Crystal & Space group & Functional & Result \\
\hline
AgAuSb4 & P2/m & r2SCAN+rVV10 & electron occupation of the 4d subshell per silver atom 9.8; silver 4d band centre (filled states only, Fermi level at zero) -5.03 eV; electron occupation of the 5d subshell per gold atom 9.6; gold 5d band centre (filled states only, Fermi level at zero) -4.85 eV; electron occupation of the 5s subshell per antimony atom 1.8; antimony 5s band centre (filled states only, Fermi level at zero) -9.18 eV \\
L21 AlVCo$_2$ & - & r²SCAN & electron occupation of the 3d subshell per cobalt atom 7.9; cobalt 3d band centre (filled states only, Fermi level at zero) -2.32 eV; electron occupation of the 3d subshell per vanadium atom 3.9; vanadium 3d band centre (filled states only, Fermi level at zero) -2.46 eV; electron occupation of the 3p subshell per aluminum atom 2.7; aluminum 3p band centre (filled states only, Fermi level at zero) -3.64 eV \\
GaMnGe & I4/mmm & r²SCAN & electron occupation of the 4s subshell per germanium atom 1.4; germanium 4s band centre (filled states only, Fermi level at zero) -8.98 eV; electron occupation of the 4p subshell per germanium atom 2.9; germanium 4p band centre (filled states only, Fermi level at zero) -3.77 eV \\
HgFr$_2$F$_4$ & I4/mmm & r²SCAN & electron occupation of the 5d subshell per mercury atom 9.9; occupied Hg 5d band center relative to the valence band maximum -4.18 eV; electron occupation of the 2p subshell per fluorine atom 5.8; occupied F 2p band center relative to the valence band maximum -2.24 eV \\
Ni2Pt6Ga & C2/m & r²SCAN & electron occupation of the 3d subshell per nickel atom 8.7; nickel 3d band centre (filled states only, Fermi level at zero) -2.14 eV; electron occupation of the 5d subshell per platinum atom 9.0; platinum 5d band centre (filled states only, Fermi level at zero) -3.54 eV; electron occupation of the 4s subshell per gallium atom 1.2; gallium 4s band centre (filled states only, Fermi level at zero) -7.85 eV \\
Ca4Cu2Zn3 & C2/m & r²SCAN & electron occupation of the 3d subshell per copper atom 9.8; copper 3d band centre (filled states only, Fermi level at zero) -3.25 eV; electron occupation of the 3d subshell per zinc atom 10; zinc 3d band centre (filled states only, Fermi level at zero) -7.34 eV \\
Ni$_9$Cr$_2$V & P4/mmm & r²SCAN & electron occupation of the 3d subshell per vanadium atom 3.9; vanadium 3d band centre (filled states only, Fermi level at zero) -2.93 eV; electron occupation of the 3d subshell per chromium atom 5.1; chromium 3d band centre (filled states only, Fermi level at zero) -2.34 eV; electron occupation of the 3d subshell per nickel atom 8.8; nickel 3d band centre (filled states only, Fermi level at zero) -2.25 eV \\
La$_3$AsSe$_6$ & Cmc2$_1$ & r2SCAN+rVV10 & electron occupation of the 5d subshell per lanthanum atom 1.8; electron occupation of the 4f subshell per lanthanum atom 0.2; occupied La 4f band center relative to the valence band maximum -1.23 eV; electron occupation of the 4s subshell per arsenic atom 1.9; occupied As 4s band center relative to the valence band maximum -10.49 eV; electron occupation of the 4p subshell per arsenic atom 2.7 \\